compound; space group; system; method; remark; ω_max(Γ) [cm-1]
tetragonal barium cobalt carbide (BaCo2C2); I4/mmm; -; HSE06; without LO-TO splitting; 638
trigonal Mg2Hg2SeTe3; P3m1; in the unit cell of Cd2Hg2SeTe3; r²SCAN; without LO-TO splitting; 262
hexagonal ZrAu2Al intermetallic; P6_3/mmc; -; PET-OMat-S (machine-learned potential); without LO-TO splitting; 266
hexagonal ordered Y2In0.5Al0.5; P-6m2; in the unit cell of Sc4InAl; HSE12; without LO-TO splitting; 321
tetragonal BaCa2Y intermetallic; P4/mmm; -; r²SCAN; without LO-TO splitting; 154
monoclinic silver tin lead bromide (Ag2SnPbBr6); Cm; biaxial ε_∥ = +1%, (001) plane; PBEsol; without LO-TO splitting; 159
tetragonal copper titanium selenide (Cu4TiSe4); I-42m; -; PET-OMat-S (machine-learned potential); without LO-TO splitting; 311
hexagonal Al3PAs2; P6_3mc; -; GFN1-xTB (tight binding); without LO-TO splitting; 429